formula  space group  system  method  remark  result
Na8HgCd3Br16  Pm  -  G0W0 from r²SCAN  -  calculated G₀W₀ quasiparticle band gap 4.23 eV
Ba2PtH  P3m1  -  r²SCAN+rVV10  -  ΔEf -0.6 eV/atom
Si(110) substrate coated successively with 2-plane ZnS, P and Zn  -  -  PBEsol  -  log10 of the midgap density of states 13.37 per eV and cm²; work of separation per unit area 1.31 J m⁻²
5 µm thick 2H-BP layer with a doping concentration of 1 × 10¹⁷ cm⁻³  -  -  VASP (PBE)  -  breakdown voltage (BV) 57.9 V; critical field Ec 1.53 MV/cm; field for an electron ionization rate of 10⁴ cm⁻¹ 1.13 MV/cm; e⁻ drift velocity at breakdown 1.00 10⁷ cm/s
TlPb2O2Cl3  C2/m  -  r²SCAN+rVV10  -  mean atomic volume 23 Å3/atom
Ba(BrO3)Br  Cmc2_1  -  r²SCAN  -  crystallographic density Dx 3.80 g/cc; energy of cohesion 3.35 eV/atom
Ba–O complex in 4-nm-thick Al1Ga17In18N36  -  -  VASP (PBE+U)  -  defect level above the VBM 0.6305 eV; e⁻ capture barrier 0.257 eV; log10 of the nonradiative SRH lifetime -7.60 s
NdNiRuAs2  P4/nmm  (112) surface  BEEF-vdW, on RPBE's structures  -  E_ads(O) from BEEF-vdW -0.75 eV
TiRh2Cu  P4/mmm  -  r²SCAN  -  magnetization M 0.0 μ_B/atom
CaY2Cu4  Immm  -  r²SCAN  -  magnetization M 0.0 μ_B/atom
WS2: monolayer WS2 with 4 O added and 1 S removed, structure 40a035  -  -  Ours   (PBEsol)  -  ΔE vs. initial structure -4.88 eV
three-coordinated fluorine in 4-nm-thick HfO2 on top of 1-nm-thick SiO2 with a dipole potential step of +0.2 V  -  -  Ours   (r²SCAN, Freysoldt)  -  BE 0.000 eV; log10 ΔVT [mV] 0.00977; common logarithm of the gate leakage in amperes per square centimeter -4.21; random telegraph noise as log₁₀(RTN/µV) 2.45
SiMe(iPr)(NMe2)2, 240 °C  -  -  Ours   (PBE-D3)  -  ETS(oxide) 0.26 eV; reaction energy E_rxn on the oxide substrate -0.71 eV; log₁₀(selectivity for oxide) 7.95
Ac2O2Te (105) surface  I4/mmm  -  r²SCAN+rVV10  -  surface energy per unit area 0.9 J m⁻²
Bi2MgTiO6  R3  -  r²SCAN  -  mean atomic volume 13 Å3/atom
CsTlSnCl6  F-43m  -  r²SCAN+rVV10  -  magnetization M 0.0 μ_B/atom
Li2PbZnO4  I-4m2  -  r²SCAN+rVV10  -  mean atomic volume 10 Å3/atom
La2HfTe5  C2/m  -  r²SCAN+rVV10  -  ΔEf -1.5 eV/atom
CsLi2(NH2)3  Cmcm  -  r²SCAN+rVV10  -  ΔEf -0.6 eV/atom
dimerized Si surface functionalized as HO–Si–Si–CN  -  -  VASP (PBE, half hole)  -  Si 2p XPS shift of the right-hand atom 0.67 eV
tetragonal CsN3 (112) surface  -  -  r²SCAN+rVV10  -  IP 4.6 eV
Ag2ZnSiO4  I-4  (100) surface  band alignment in G0W0 (on r²SCAN's bands)  -  ionisation potential of the most stable crystal face from one-shot GW 7.92 eV; electron affinity χ at the G_0W_0 level 5.53 eV
Cu2O, doped with 10^16 cm⁻³ N, grown at 1100 °C with anion share 0.55 and 10^0 bar of hydrogen, annealed at 600 °C  -  -  HSE06 defect energies in mass-action equilibrium  hydrogen from H2 or its compound with the anion, whichever gives it the lower chemical potential  log₁₀ of the solubility C_sol in cm⁻³ 15.56; μ − μ_sat 0.120 eV
Sc2CF2  P-3m1  -  a learned potential, on slabs that it relaxed and DFT didn't  -  mean surface energy γ of the equilibrium morphology (slabs relaxed by ML force field, not by DFT) 0.42 J m⁻²; area fraction of the dominant facet family in the Wulff shape (MLIP-relaxed slabs, no DFT relaxation) 77 %; flatness of the Wulff construction from slabs optimized with a machine-learned interatomic potential and not with DFT 6.88; equilibrium morphology elongation (slabs optimised with an ML potential, not with DFT) 1; ECS sphericity from MLFF-relaxed slabs without DFT relaxation 0.52